Computed values

Within HSE06 on r2SCAN+rVV10 geometries, antipolar orthorhombic ZrO<sub>2</sub> (Pbca) with 12.5% of the cations replaced by Al and 6.25% of the anions by F (stress-free, Zr<sub>28</sub>Al<sub>4</sub>O<sub>60</sub>F<sub>4</sub> SQS supercell, one configuration) (remark: not checked against measurements; the polar phase is strongly distorted; a more distorted form of the stress-free polar phase is lower) is found to have a highest occupied level relative to that of the polar Pca2_1 phase, aligned at the anions of 0.11 eV and an anion-aligned conduction band edge, with the polar Pca21 phase's conduction band edge as zero of -0.25 eV.
t-phase ZrO<sub>2</sub> (P42/nmc) doped with 12.5% Sc (cation-site basis) and 6.25% F (anion-site basis) (stress-free, Zr<sub>28</sub>Sc<sub>4</sub>O<sub>60</sub>F<sub>4</sub> SQS supercell, one configuration) was studied in HSE06 on r2SCAN+rVV10 geometries (remark: not checked against measurements), where its highest occupied level relative to that of the polar Pca2_1 phase, aligned at the anions equals -0.15 eV and its anion-aligned conduction band edge, with the polar Pca21 phase's conduction band edge as zero equals 0.08 eV.
Within HSE06 on r2SCAN+rVV10 geometries, P42/nmc Hf<sub>0.5</sub>Zr<sub>0.5</sub>O<sub>2</sub> containing 6.25 cation% Al, 6.25 cation% Ga and compensating vacancies on 3.12% of O sites (stress-free, Hf<sub>14</sub>Zr<sub>14</sub>Al<sub>2</sub>Ga<sub>2</sub>O<sub>62</sub> SQS supercell, one configuration) (remark: not checked against measurements; the polar phase is strongly distorted; the tetragonal cell is distorted, and is tetragonal only on average) is found to have a highest occupied level relative to that of the polar Pca2_1 phase, aligned at the anions of 0.02 eV and an anion-aligned conduction band edge, with the polar Pca21 phase's conduction band edge as zero of 0.07 eV.
Within HSE06 on r2SCAN+rVV10 geometries, tetragonal (P42/nmc) HfO2 with Er on 12.5% of the cation sites and compensating vacancies on 3.12% of the O sites (stress-free, one quasi-random Hf28Er4O62 cell) (remark: not checked against measurements; the tetragonal cell is distorted, and is tetragonal only on average; 4f levels left out) is found to have a highest occupied level relative to that of the polar Pca2_1 phase, aligned at the anions of 0.01 eV and an anion-aligned conduction band edge, with the polar Pca21 phase's conduction band edge as zero of 0.60 eV.
Within HSE06 on r2SCAN+rVV10 geometries, tetragonal (P42/nmc) Hf0.5Zr0.5O2 with Ce on 12.5% of the cation sites (stress-free, one quasi-random Hf14Zr14Ce4O64 cell) (remark: not checked against measurements) is found to have a highest occupied level relative to that of the polar Pca2_1 phase, aligned at the anions of -0.16 eV and an anion-aligned conduction band edge, with the polar Pca21 phase's conduction band edge as zero of 0.07 eV.
monoclinic (P21/c) Hf0.5Zr0.5O2 with Ga on 6.25% of the cation sites and F on 3.12% of the anion sites (stress-free, one quasi-random Hf15Zr15Ga2O62F2 cell) was studied in HSE06 on r2SCAN+rVV10 geometries (remark: not checked against measurements), where its highest occupied level relative to that of the polar Pca2_1 phase, aligned at the anions equals 0.04 eV and its anion-aligned conduction band edge, with the polar Pca21 phase's conduction band edge as zero equals -0.31 eV.
monoclinic (P21/c) Hf0.5Zr0.5O2 with Y on 6.25% of the cation sites, Sc on 6.25% of the cation sites and compensating vacancies on 3.12% of the O sites (stress-free, one quasi-random Hf14Zr14Y2Sc2O62 cell) was studied in HSE06 on r2SCAN+rVV10 geometries (remark: not checked against measurements; the polar phase is strongly distorted), where its highest occupied level relative to that of the polar Pca2_1 phase, aligned at the anions equals -0.03 eV and its anion-aligned conduction band edge, with the polar Pca21 phase's conduction band edge as zero equals -0.28 eV.
HfO<sub>2</sub> in the orthorhombic Pbcn structure with 3.12% Pb on the cation sublattice and 1.56% charge-compensating vacancies on the O sublattice (stress-free, Hf<sub>31</sub>PbO<sub>63</sub> SQS supercell, one configuration) was studied in HSE06 on r2SCAN+rVV10 geometries (remark: not checked against measurements), where its highest occupied level relative to that of the polar Pca2_1 phase, aligned at the anions equals -0.31 eV and its anion-aligned conduction band edge, with the polar Pca21 phase's conduction band edge as zero equals 0.02 eV.